DFT results

skutterudite Ge12LaPt4, (110) face, outermost layer a half-occupied layer of Ge, subsurface 2 Ge by r2SCAN → γ_avg 1.09 J m⁻², mean direction-averaged surface stress (tensile positive) 0.0 N/m
monoclinic GdP5 (space group P2_1/m), (010) face, outermost layer GdP, subsurface P and, on the other side, outermost layer P, subsurface P, P and P by r2SCAN → γ_avg 0.94 J m⁻², mean direction-averaged surface stress (tensile positive) 1.2 N/m
Ca2NiAl3 (space group P63/mmc), (10-11) surface, ending in Al over Ni and, on the other side, ending in Ca over Ca and 2 Al by r2SCAN → γ_avg 1.11 J m⁻², mean direction-averaged surface stress (tensile positive) 1.3 N/m
CeMg2Si2-type As2BaPd2, (101) face, outermost layer Pd, subsurface As and, on the other side, outermost layer As, subsurface BaPd by r2SCAN → γ_avg 0.79 J m⁻², mean direction-averaged surface stress (tensile positive) 0.8 N/m
rhombohedral Ni3Pt4 (space group R3), (0001) face, outermost layer Ni3Pt4, subsurface Ni3Pt4 by r2SCAN → γ_avg 1.72 J m⁻², mean direction-averaged surface stress (tensile positive) 3.4 N/m
Fe8Al (space group I4/mmm), (100) surface, ending in Fe2Al over 3 Fe and, on the other side, ending in 3 Fe over 3 Fe by r2SCAN → γ_avg 2.26 J m⁻², mean direction-averaged surface stress (tensile positive) 2.0 N/m
A15 Mo3Pt (space group Pm-3n), (100) surface, ending in Mo2Pt over Mo and, on the other side, ending in Mo over Mo2Pt by r2SCAN → γ_avg 2.89 J m⁻², mean direction-averaged surface stress (tensile positive) 2.6 N/m
tetragonal Al8Fe4Zr (space group I4/mmm), (110) face, outermost layer 2 Fe, subsurface 2 Al and, on the other side, outermost layer 2 Al, subsurface 2 Al and ZrFe2 by r2SCAN → γ_avg 2.09 J m⁻², mean direction-averaged surface stress (tensile positive) 1.0 N/m
monoclinic CoHfNbSi2 (space group C2/m), (001) face, outermost layer Hf, subsurface Co and, on the other side, outermost layer Si, subsurface Nb by r2SCAN → γ_avg 2.28 J m⁻², mean direction-averaged surface stress (tensile positive) 2.7 N/m
orthorhombic BaZn5 (space group Cmcm), (001) face, outermost layer BaZn3, subsurface 2 Zn and, on the other side, outermost layer 2 Zn, subsurface BaZn3 by r2SCAN → γ_avg 0.98 J m⁻², mean direction-averaged surface stress (tensile positive) 0.5 N/m
tetragonal B2C2Dy (space group P4/mbm), (100) face, outermost layer Dy, subsurface B and, on the other side, outermost layer B, subsurface C by r2SCAN → γ_avg 2.48 J m⁻², mean direction-averaged surface stress (tensile positive) 0.1 N/m
tetragonal Au2Ho2Sn (space group P4_2/mnm), (001) face, outermost layer Au, subsurface Sn and, on the other side, outermost layer 2 Ho, subsurface Au by r2SCAN → γ_avg 1.38 J m⁻², mean direction-averaged surface stress (tensile positive) 0.6 N/m
tetragonal YZn12 (space group I4/mmm), (110) face, outermost layer 2 Zn, subsurface 2 Zn and 2 Zn and, on the other side, outermost layer 2 Zn, subsurface 2 Zn and YZn2 by r2SCAN → γ_avg 1.34 J m⁻², mean direction-averaged surface stress (tensile positive) 1.9 N/m
orthorhombic Fe6Ga6Sc (space group Immm), (010) face, outermost layer ScGa4, subsurface Ga and, on the other side, outermost layer Ga, subsurface 6 Fe by r2SCAN → γ_avg 1.66 J m⁻², mean direction-averaged surface stress (tensile positive) 2.0 N/m
tetragonal Al8ErMn4 (space group I4/mmm), (110) face, outermost layer 2 Mn, subsurface 2 Al and, on the other side, outermost layer 2 Al, subsurface 2 Al and ErMn2 by r2SCAN → γ_avg 1.78 J m⁻², mean direction-averaged surface stress (tensile positive) 0.8 N/m
triclinic Ca4O11Ti4 (space group P1), (100) face, outermost layer 2 O, subsurface O and, on the other side, outermost layer O, subsurface O and O by r2SCAN → γ_avg 1.13 J m⁻², mean direction-averaged surface stress (tensile positive) 1.2 N/m
rhombohedral HfNi3 (space group R-3m), (01-12) face, outermost layer 2 Ni, subsurface HfNi and, on the other side, outermost layer HfNi, subsurface 2 Ni by r2SCAN → γ_avg 2.47 J m⁻², mean direction-averaged surface stress (tensile positive) 2.8 N/m
tetragonal BaHf2O6Sr (space group I-42m), (110) face, outermost layer BaSrO2, subsurface O and, on the other side, outermost layer O, subsurface Hf2O2 by r2SCAN → γ_avg 1.23 J m⁻², energy of occupied surface states above the valence band maximum 0.76 eV, mean direction-averaged surface stress (tensile positive) 1.8 N/m
cubic AgCu4Ho (space group F-43m), (111) face, outermost layer Ag, subsurface Cu and, on the other side, outermost layer 3 Cu, subsurface Ho by r2SCAN → γ_avg 1.53 J m⁻², mean direction-averaged surface stress (tensile positive) 0.7 N/m
hexagonal As7Nb9Pd (space group P-6), (21-30) face, outermost layer Nb2As, subsurface As and, on the other side, outermost layer As, subsurface As and Nb by r2SCAN → γ_avg 1.84 J m⁻², mean direction-averaged surface stress (tensile positive) 0.2 N/m
orthorhombic OSc2Zr (space group Cmmm), (110) face, outermost layer Zr, subsurface Sc and, on the other side, outermost layer Sc, subsurface O by r2SCAN → γ_avg 1.69 J m⁻², mean direction-averaged surface stress (tensile positive) 1.1 N/m
BaCa(O2)2 (space group P-1), (001) surface, ending in O over Ba and, on the other side, ending in CaO2 over O by r2SCAN → γ_avg 0.58 J m⁻², energy of occupied surface states above the valence band maximum 0.30 eV, mean direction-averaged surface stress (tensile positive) 1.5 N/m
Ruddlesden–Popper O7Ru2Sr3 (space group I4/mmm), (103) face, outermost layer O, subsurface Sr and RuO and, on the other side, outermost layer O, subsurface RuO by r2SCAN → γ_avg 1.43 J m⁻², mean direction-averaged surface stress (tensile positive) 0.1 N/m
triclinic Ag2CuO4P (space group P1), (1-10) face, outermost layer Ag, subsurface O and, on the other side, outermost layer O, subsurface Cu by r2SCAN → γ_avg 0.49 J m⁻², mean direction-averaged surface stress (tensile positive) 0.5 N/m
kesterite BeCu2Se4Sn, (103) face, outermost layer Se, subsurface Be and, on the other side, outermost layer Sn, subsurface Se by r2SCAN → γ_avg 0.55 J m⁻², mean direction-averaged surface stress (tensile positive) 0.7 N/m
tetragonal Rh2Si2Y (space group I4/mmm), (001) face, outermost layer Y, subsurface Si and, on the other side, outermost layer Si, subsurface 2 Rh by r2SCAN → γ_avg 1.68 J m⁻², mean direction-averaged surface stress (tensile positive) 0.0 N/m
tetragonal Cu2LaO4 (space group I4_1/a), (211) face, outermost layer O, subsurface LaO and, on the other side, outermost layer Cu, subsurface O by r2SCAN → γ_avg 1.09 J m⁻², mean direction-averaged surface stress (tensile positive) 2.1 N/m
tetragonal As4BeSi2Zn (space group I-4), (001) face, outermost layer a half-occupied layer of ZnSi, subsurface 2 As by r2SCAN → γ_avg 1.11 J m⁻², bulk CBM minus lowest unoccupied surface-state energy 0.77 eV, mean direction-averaged surface stress (tensile positive) 1.5 N/m
Ca3IrO6 (space group P21/c), (001) surface, ending in O over O and CaIr and, on the other side, ending in O over 2 Ca by r2SCAN → γ_avg 1.22 J m⁻², energy of occupied surface states above the valence band maximum 0.36 eV, mean direction-averaged surface stress (tensile positive) 0.1 N/m
MgRh4 (space group I4/m), (110) surface, ending in Mg over Rh and, on the other side, ending in Rh over Rh and Rh by r2SCAN → γ_avg 2.21 J m⁻², mean direction-averaged surface stress (tensile positive) 2.1 N/m
CoCu3Al4 (space group P4/mmm), (001) surface, ending in Cu over Al, Cu, Al and Co and, on the other side, ending in Al over Cu, Al and Co by r2SCAN → γ_avg 1.59 J m⁻², mean direction-averaged surface stress (tensile positive) 2.2 N/m
tetragonal Pd3V2 (space group I4/mmm), (101) face, outermost layer Pd, subsurface Pd and V and, on the other side, outermost layer Pd, subsurface V by r2SCAN → γ_avg 1.99 J m⁻², mean direction-averaged surface stress (tensile positive) 1.2 N/m